When P_Si–H near the interface of HfO₂/SiO₂ on Si₀.₇₅Ge₀.₂₅(001) biaxially strained to Si (2.1 Å into Si₀.₇₅Ge₀.₂₅ from interface 1 (top (001) face of Si₀.₇₅Ge₀.₂₅, in contact with SiO₂)) is calculated with r2SCAN meta-GGA (remark: one site in one model; one charge is only metastable; includes a wider rearrangement of the stack; its depth differs with its charge; the same calculation in HSE06 missed its lab check), the E(+1/0) − E_V, with E_V of Si₀.₇₅Ge₀.₂₅ is -0.93 eV.
When a near-interfacial germanium vacancy in a SiO₂/Si₀.₇₅Ge₀.₂₅ heterostructure ((110) orientation, Si₀.₇₅Ge₀.₂₅ strained to match Si) (2.8-Å depth into Si₀.₇₅Ge₀.₂₅ relative to interface 1, bonded to 4 Si atoms) is calculated with r2SCAN meta-GGA (remark: one site in one model; a metastable level in HSE06; the defect moves or rebonds away from this site; a nearby site is lower; a lower state of another sort isn't counted; its rebonding leaves an atom further out short of a bond; not converged with the cell's size; the same calculation in HSE06 missed its lab check), the E(-2/-3) − E_V, with E_V of Si₀.₇₅Ge₀.₂₅ is 0.39 eV.